DFT results

ZnAg2SiTe4 (I-4) | r²SCAN+rVV10 | isochoric specific heat capacity (298 K): 0.232 J/g·K
ThOTe (thorium oxytelluride) (P4/nmm) | r²SCAN+rVV10 | isochoric specific heat capacity (298 K): 0.182 J/g·K
RbCO2N4 (C2/c) | r2SCAN meta-GGA | isochoric specific heat capacity (298 K): 0.616 J/g·K
Ba3P3N7 (P2/c) | r2SCAN meta-GGA | isochoric specific heat capacity (298 K): 0.357 J/g·K
Zn2BiSbO6 (R3) | r2SCAN meta-GGA | isochoric specific heat capacity (298 K): 0.356 J/g·K
TeSeO4 (Cc) | r2SCAN meta-GGA | isochoric specific heat capacity (298 K): 0.430 J/g·K
MoNaCs2Br6 (Fm-3m) | r²SCAN+U+rVV10 | isochoric specific heat capacity (298 K): 0.281 J/g·K
BaCu3O4 (Cmmm) | r2SCAN meta-GGA | isochoric specific heat capacity (298 K): 0.423 J/g·K
AgLa3GeTe7 (P63) | r²SCAN+rVV10 | isochoric specific heat capacity (298 K): 0.196 J/g·K
Li2CrVO4 (C2/m) | r²SCAN+U | isochoric specific heat capacity (298 K): 0.822 J/g·K
LiMgN (Pnma) | r2SCAN meta-GGA | isochoric specific heat capacity (298 K): 1.20 J/g·K
ordered Ga0.2Al0.8Sb (Imm2) | r²SCAN+rVV10 | isochoric specific heat capacity (298 K): 0.291 J/g·K
La4N2Te3 (C2/m) | r²SCAN+rVV10 | isochoric specific heat capacity (298 K): 0.214 J/g·K
InYS3 (P21/m) | r²SCAN+rVV10 | isochoric specific heat capacity (298 K): 0.382 J/g·K
Ag3AsO4 (silver arsenate) (C2/c) | r2SCAN meta-GGA | isochoric specific heat capacity (298 K): 0.352 J/g·K
MgGeF6 (R-3) | r2SCAN meta-GGA | isochoric specific heat capacity (298 K): 0.741 J/g·K